First-principles data

Cu2SiSe3 (space group Imm2), Sb substituting for Se (next to 3 Cu and 1 Si), 1 in 15 | r2SCAN+SOC | density of states within about 0.4 eV of the Fermi energy 0.186 states/eV per atom
N1 Ni1 Si1 Y1, slab model of the (100) surface, thickness ≈ 7 Å, indices referred to the ordered cell | PBEsol+DMFT | maximum dynamically screened moment of a d shell in the paramagnetic state 0.064 μ_B | maximum equal-time d-shell moment 0.975 μ_B | quasi-particle mass in units of the bare band mass 1.106
Ni1 Si1 Ta1 (space group R-3m), Ge_{Si}, 1 out of 8 | rev-vdW-DF2 | density of states within about 0.4 eV of the Fermi energy 0.549 states/eV per atom
Ba2 O4 Si1 (space group P21/m), (010) facet, film 11.4 angstroms in thickness | DFT (PBEsol) | calculated band gap Eg 3.7 eV
Mo2Se3Te (space group Pm), neutral Se vacancy (site 1 of 3), 24-atom cell | HSE06+D3(BJ) (remark: doubtful: the average over energy may be far from the value at the Fermi level itself, and can even change the other way) | density of states within about 0.4 eV of the Fermi energy 0.206 states/eV per atom
C1 O1 Ti2 (space group I41/amd), (110) facet, film 4.5 angstroms in thickness | DFT (r2SCAN) | surface energy per unit area 3.0 J m-2
Hf2 Nb1 S8 Sn1 (space group P2/m), two-dimensional (2D) nanosheet, 1 layer thick | r2SCAN+D3(BJ) | formation energy from the elements -1.3 eV atom⁻¹
MoCrAs2P2 (space group Cm) | DFT (LDA) (remark: doubtful: it includes the strain energy of another functional's geometry) | mixing enthalpy with respect to Cm MoCrAs4 and Cm MoCrP4 15.13 meV atom⁻¹
Cu1 Hf1 N1 S1 (space group R-3m), (11-20) facet, film 5.4 angstroms in thickness | r2SCAN+D3(BJ)-ATM | E_vac − E_VBM 4.9 eV
Co1 Ni2 Sn4 (space group C2/m), (110) facet, film 7.6 angstroms in thickness | DFT (LDA) | electron work function 4.7 eV
Ge5Si4C (space group R3m), (11-20) surface, 7.6 Å film | hybrid DFT (HSE06) | calculated minimum direct band gap 0.336 eV
Ag1 Ge3 La2 Zn4 (space group P-4m2), Vac_{Zn} (q = 0) (site 1 of 3), pure-element reservoirs, 30-atom supercell | DFT (PBEsol) (remark: doubtful) | formation energy 0.5 eV
K1 P1 (space group P212121), (100) facet, film 6.0 angstroms in thickness | HISS | electron affinity (EA) 1.5 eV
Sr2ScNbO6 (space group P21/c), (010) surface, 8.5 Å film | DFT (r2SCAN) | surface energy per unit area 1.3 J m-2
Co1 Fe2 Ni3 (space group P-3m1), (11-20) facet, film 4.9 angstroms in thickness | HSEsol (remark: doubtful: it includes the strain energy of another functional's geometry) | surface energy per unit area 2.0 J m-2
Ba2TaS2Se2 (space group I4/mmm) | PET-MAD-S 1.6 (machine-learned potential) | formation energy from the elements -1.9 eV atom⁻¹
B1 C1 In2 Ni2 Rh4 (space group I4/mmm) | DFT (r2SCAN) | density of states within about 0.4 eV of the Fermi energy 0.410 states/eV per atom | Voigt–Reuss–Hill shear modulus 66.14 GPa | VRH-averaged elastic modulus E 179.7 GPa | mixing enthalpy with respect to P4/mmm Rh2NiInB and P4/mmm Rh2NiInC -5.059 meV atom⁻¹ | ν_VRH 0.359 | polycrystalline longitudinal elastic wave velocity vl 5.489 km s⁻¹
Nb1 Ru1 Ta2 (space group Fm-3m), (110) facet, film 6.8 angstroms in thickness | HISS+SOC | calculated band gap Eg 0.0 eV
Ga2 La1 Ni4 Y1 (space group P-6m2) | DFT (LDA) | density of states within about 0.4 eV of the Fermi energy 0.661 states/eV per atom
ScZrTi2P2 (space group I4mm) | r2SCAN+SOC | density of states within about 0.4 eV of the Fermi energy 0.698 states/eV per atom
Al1 As3 B1 Ga1 (space group Cm), B_{i} (q = 0), 36-atom supercell | DFT (r2SCAN) (remark: doubtful) | net μ_spin per cell 0.444 μ_B | highest spin moment of any atom 0.029 μ_B
Ni3 Si2 Sr1 (space group P63/mmc), Vac_{Si} (q = 0), 36-atom supercell | DFT (r2SCAN) | avg. 1NN radial relaxation around the defect (+ outward, − inward) -0.072 Å | largest displacement of a host atom 0.428 Å
Cr1 Mn1 Ti1 V1 (space group F-43m), (110) facet, film 6.2 angstroms in thickness | DFT (PBEsol) (remark: doubtful) | electron work function 4.7 eV
C2 Ge2 Si3 Sn1 (space group Pm), Vac_{Si} (q = 0) (site 3 of 6), 32-atom supercell | DFT (LDA) | density of states within about 0.4 eV of the Fermi energy 0.170 states/eV per atom